Computed values

[BEEF-vdW] monoclinic LiAgAl2Te2Se2 (space group C2, no. 5): enthalpy of formation = -0.7 eV per atom
[HSE06] hexagonal SrIn5 intermetallic (space group P6/mmm, no. 191), +2.25% [11-20]/[0001] shear strain: density of electronic states g(E) within roughly 0.2 eV on either side of the Fermi level = 0.484 states/eV per atom, ΔE vs. the undeformed cell = 0.833 meV/atom, shearing stress (τ) = 0.412 GPa
[r²SCAN] tetragonal MoFe3Si2 (molybdenum iron silicide) (space group P4/mmm, no. 123), uniaxial strain ∥ [001]: +1.6% (remark: without LO-TO splitting): maximum zone-center phonon frequency (no LO-TO splitting) = 454 cm-1
[PBEsol] rhombohedral ordered GaP0.125As0.75Sb0.125 (space group R3m, no. 160): lowest optical phonon frequency at Γ (imaginary shown as negative) = 29.30 cm-1, orientation-averaged phonon thermal conductivity at 300 K = 18.67 W/(m K), lattice thermal conductivity perpendicular to the c axis at 300 K = 21.14 W/(m K), lattice thermal conductivity κL along c at 300 K = 13.73 W/(m K), average lattice thermal conductivity of the isotopically pure crystal at 300 K = 19.00 W/(m K)
[r²SCAN] AlPbO3 (space group P-31m), -1% uniaxial strain along [11-20]: computed band gap = 0.6 eV
[MACE-MPA-0 (machine-learned potential)] CsK2TlCl4 (space group P2/m): Hill-averaged shear modulus GH = 8.62 GPa, VRH Young's modulus = 22.19 GPa, Poisson's ratio from the Hill-averaged bulk and shear moduli = 0.288, polycrystalline longitudinal sound velocity = 2.998 km s⁻¹, polycrystalline transverse sound velocity = 1.637 km s⁻¹, Debye temperature from elastic constants = 164.7 K
[LDA] VMn2 (space group C2/m), on the lattice of VMo2 (remark: doubtful): density of electronic states g(E) within roughly 0.2 eV on either side of the Fermi level = 1.674 states/eV per atom, spin polarization near the Fermi level = -0.06 %, maximum spin magnetic moment on a single atom = 2.293 Bohr magnetons
[GW (G0W0@HSE06)] monoclinic Sc3Al3PNO6 (space group Cm, no. 8): computed band gap = 3.7 eV
[mBEEF] trigonal Ba2SeH2 (space group P-3m1, no. 164), at p = 4 GPa: cell volume per atom = 25 A^3/atom
[r²SCAN] TlInCl4Br2 (space group P1) (remark: doubtful: it includes the strain energy of another functional's geometry): ΔH_mix relative to TlCl2Br (Cm) and InCl2Br (Cm) = 0.014 meV/atom
[HSE06] orthorhombic ordered Rb0.5Li0.5Br (space group Immm, no. 71), ε = +1.5% along [100], all other strain components zero: computed lowest direct band-gap energy E_dir = 5.376 eV
[PBEsol] monoclinic ordered Cd0.4Zn0.6O (space group Cm, no. 8), uniaxial strain ∥ [100]: +1.2%: lowest optical phonon frequency at Γ (imaginary shown as negative) = 55.93 cm-1
[PET-OMAD-S (machine-learned potential)] orthorhombic RuPdZnGa intermetallic (space group Pmmm, no. 47): enthalpy of formation = -0.4 eV per atom
[PET-MAD-S 1.6 (machine-learned potential)] trigonal Mg3Hg2ZnSe6 (magnesium mercury zinc selenide) (space group P3m1, no. 156): elastic stiffness constant C44 = 15.37 GPa, Poisson's ratio from the Hill-averaged bulk and shear moduli = 0.341, polycrystalline longitudinal sound velocity = 3.696 km s⁻¹, polycrystalline transverse sound velocity = 1.816 km s⁻¹, Debye temperature from elastic constants = 202.7 K
[PBEsol] YScIn2N4 (space group Pmm2), -1% uniaxial strain along [001]: cell volume per atom = 13 A^3/atom
[PBEsol] trigonal ordered In0.5Al1.5NAs (space group P3m1, no. 156): elastic stiffness constant C33 = 194.5 GPa, elastic stiffness constant C44 = 34.82 GPa, Poisson's ratio from the Hill-averaged bulk and shear moduli = 0.331, empirical-model Hv = 5.629 GPa, polycrystalline longitudinal sound velocity = 5.766 km s⁻¹, polycrystalline transverse sound velocity = 2.896 km s⁻¹